DFT results

## Hf2ZrPtS8, 2D sheet
r2SCAN results
remark: doubtful: it includes the strain energy of another functional's geometry
mixing enthalpy ΔH_mix with respect to HfZrS4 and HfPtS4 in the same 2D structure: 36.50 meV atom⁻¹